| Crystal | System | Method | Remark | Energy of the segregated solute minus that of the solute on a substitutional site in bulk Cu [eV] |
|---|---|---|---|---|
| Cl-doped Σ3 (112)[1-10] symmetric tilt grain boundary of fcc Cu | most favorable interstitial site, 1 solute per 0.63 nm² of boundary | DFT-r2SCAN | this method missed its lab check | 0.03 |